Calculated properties

calcium and tin co-doped zinc blende AlN, 25 at.% Ca and 25 at.% Sn on the cation sublattice, fully relaxed, single Al24Ca12Sn12N48 SQS / r2SCAN+rVV10 / effective CN of Al 3.8 / mean bond length around Al 1.914 angstrom / effective CN of Sn 3.9 / mean bond length around Sn 2.075 angstrom / effective CN of Ca 3.9 / mean bond length around Ca 2.276 angstrom
monoclinic ZrO2, complex of Mg at the Zr position and C at the O position (Mg_Zr–C_O), charge 0, spin 1, on the O site with 3 Zr at a mean 2.09 Å, about C1 symmetry, nucleus: O with 4 Zr at 2.11 to 2.32 Å, 2.61 Å from the atom with the most spin / HSE06 / a_iso(¹⁷O) -13.3 MHz / anisotropic ¹⁷O hyperfine coupling constant b (A∥ = a + 2b) -3.05 MHz / C_Q(¹⁷O) -0.92 MHz / asymmetry parameter η 0.30 / Voronoi spin population of the atom 0.045 electrons / integrated s spin density inside the atomic PAW sphere 0.003 electrons
reaction HI* → H* + I* on Ru(0001) precovered with 1.9 (EtCp) per nm², periodic surface cell of 1.59 square nanometres / r2SCAN+rVV10//rev-vdW-DF2 (remark: the same calculation in rev-vdW-DF2 missed its lab check on clean surfaces' barriers) / activation barrier relative to the adsorbed reactant 0.13 eV / E_a of the reverse step, with the products adsorbed apart as the reference 2.74 eV
clean Al(111) single-crystal surface, ordered monolayer of the thiol C11H24OS (R-SH → RS* + ½ H2, R = 11-hydroxyundecyl), 3.63 molecules/nm², 1 per cell / r2SCAN+rVV10 on rev-vdW-DF2 geometries (remark: not checked against measurements; a thicker slab binds a little more weakly) / monolayer formation energy per molecule from the uncoated substrate and the vapor (negative values favorable) -2.14 eV
uncovered (110) face of tungsten, surface W atom (bonded to 10 W, and to Si and I of the adsorbate; 0.1 Å above the adsorbate-free surface's top heavy atom; one of 2 alike) beside reacted SiI4 (split into Si (on W) and 4 × I (on W)), adsorbate coverage of 0.88 per nm² / r2SCAN ΔSCF on r2SCAN+rVV10 geometries (remark: its lab check passed, but had no case like this; other products may be lower) / BE(W 4f7/2) relative to the Fermi edge with single-line experimental calibration 31.21 eV / W 4f7/2 BE shift from the substrate signal -0.18 eV / W 4f7/2 BE shift from the substrate line (initial-state part only) -0.09 eV / final-state (screening) contribution to the W 4f7/2 binding energy shift from the substrate line -0.09 eV
Ga-Zn-O in the amorphous phase (Ga:Zn at. ratio 5:1), O atom (of a hydroxyl; neighbours Ga at 1.89 Å (which has 4 O), Zn at 2.02 Å (4 O), Zn at 2.20 Å (5 O); H at 1.007 Å; 1.01 Å from the defect) at interstitial H (charge +1; as a hydroxyl; nearest metals Ga at 2.4 Å, Zn at 2.5 Å, Zn at 2.5 Å, Ga at 2.6 Å and Ga at 2.8 Å) / r2SCAN (remark: not checked against measurements; a learned potential made the glass; without the cell's charged background, about 0.2 eV higher per unit of positive charge; with the core hole its sign may differ) / initial-state oxygen 1s core-electron binding energy minus its mean value in the film without defects 0.73 eV / initial-state O 1s core-level shift (CLS) from the same atom's binding energy in the pristine structure 1.63 eV
amorphous InGaZnO_x (In/Ga/Zn molar ratio 1/4/1), O atom (bonded to 3 Ga and 1 Zn at 1.96 to 2.01 Å), undefected host, quenched structure no. 5 / r2SCAN with semicore states (remark: such values missed their lab check; a learned potential made the glass) / C_Q(¹⁷O) -2.80 MHz
HfO2 [Pca21], C on O's site next to Mg on Hf's site, charge +1, at a 3-fold site of O, C1 symmetry, local vibrational mode: the 2nd highest of 2, an asymmetric O-C-O stretch / r2SCAN (remark: its lab check passed, but had no case like this) / harmonic isotopic shift Δν relative to ¹²C on ¹³C labeling of the defect's C atom -20.6 cm-1 / harmonic wavenumber shift Δν for ¹⁸O-for-¹⁶O substitution at one oxygen atom 1.42 Å from the defect's carbon -10.6 cm-1
single palladium atom on the (0001) face of magnesium / transition-state theory on PBEsol with r2SCAN+rVV10's prefactor (remark: the same calculation in r2SCAN+rVV10 missed its lab check on barriers; only a scale, as the barrier is under 3 kT) / hopping rate per path in the easiest direction at 250 °C 1.5e+11 s⁻¹ / hopping rate per path in the easiest direction at 400 °C 2.6e+11 s⁻¹
yttrium interstitial in amorphous TaC, initial guess: largest voids, structure relaxed, mean across sites / r2SCAN (remark: a learned potential made the glass) / Bader effective charge of Y at the easiest hop's saddle, positive for electron loss 1.61 e / Bader volume of Y at the transition state of the easiest hop 13.8 Å3 / magnetic moment of Y at the easiest hop's saddle 0 μ_B / minimum Y–neighbour separation at the saddle point of the most facile hop 2.32 angstrom
amorphous In-Zn oxide (In:Zn = 2:1), Zn atom (bonded to 4 O; 2.43 Å from the defect) at interstitial H (charge +1; as a hydroxyl; nearest metals Zn at 2.4 Å, In at 2.6 Å, In at 2.8 Å, In at 2.9 Å and In at 3.0 Å) / r2SCAN (remark: such values missed their lab check; a learned potential made the glass; the structure isn't a minimum in HSE06) / ⁶⁷Zn NMR quadrupolar coupling parameter C_Q -18.2 MHz / electric field gradient asymmetry parameter 0.25
reaction SiH3CH3* → CH3* + SiH3* on Si-terminated PtSi(011) (axes b < a < c) precovered with 17.7 Pt per nm², periodic surface cell of 1.58 square nanometres / optB88-vdW//rev-vdW-DF2 (remark: the same calculation in rev-vdW-DF2 missed its lab check on clean surfaces' barriers; a bond is so stretched that an adsorbate may be little more than its pieces; only an estimate, as no saddle converged) / E_a of the reverse step, with the products adsorbed apart as the reference 1.94 eV